formula, symmetry, theory, theoretical band gap [eV]
In₂SiS₃, P1̄, HSE06, 1.80
Cs2MoSe4, Pnma, an optimally tuned hybrid with spin-orbit coupling, 2.35